Simulation summary

| formula | symmetry | system | functional | remark | result |
|---|---|---|---|---|---|
| NaLiCoSnO4 | P2/m, no. 10 | - | GGA-PBEsol | - | Poisson's ratio (Voigt–Reuss–Hill average) 0.289; longitudinal acoustic velocity (polycrystalline average) 5.660 km/s; aggregate shear-wave velocity VS 3.081 km/s; ΘD (elastic) 463.6 K |
| La2Rh3Ni | R-3m, no. 166 | - | PBEsol+DMFT | - | largest long-lived d-shell local moment in the paramagnetic state 0.111 μ_B; max. instantaneous d moment 1.222 μ_B; quasiparticle mass renormalization 1.260 |
| Ta3In | P4/mmm, no. 123 | - | GGA-PBEsol | - | electron-phonon resistivity at 300 K 26 micro-ohm cm |
| Al6WO12 | R-3 | at 2 GPa | r²SCAN | without LO-TO splitting | highest Γ-point phonon frequency 908 cm^-1 |
| Ge2S3Se | Pm, no. 6 | biaxially strained by -1% in the (100) plane | r2SCAN+rVV10 | - | volume 20 Å3/atom |
| NaLiHfF6 | P312 | - | r²SCAN | - | lowest ω_opt(Γ) (< 0 if imaginary) 112.5 cm^-1; average electronic part of the relative permittivity 2.110; isotropically averaged refractive index n(λ → ∞) 1.452; birefringence (ne − no) 0.007 |
| CdHg2ZnTe4 | P-4m2, no. 115 | biaxially strained by +1% in the (110) plane | r²SCAN | - | volume 34 Å3/atom |
| ZrSe2I2 | C2/m | +2% biaxial strain in the (001) plane | rVV10 | - | lowest ω_opt(Γ) (< 0 if imaginary) 40.08 cm^-1 |
| Mg3HgS4 | P-43m, no. 215 | - | PBEsol+D3(BJ) | - | computed Eg 1.9 eV |
| Si5C | P-6m2, no. 187 | [1-100] axis strained uniaxially by -3% | PET-OMAD-S (machine-learned potential) | without LO-TO splitting | highest Γ-point phonon frequency 725 cm^-1 |
| CaMnCr4Se8 | F-43m | +1% uniaxial strain along [111], other dimensions held | HSE06 | - | lowest ω_opt(Γ) (< 0 if imaginary) 83.53 cm^-1 |
| Zr2PdCu | P4/mmm, no. 123 | - | MACE-MPA-0 (machine-learned potential) | - | volume 18 Å3/atom |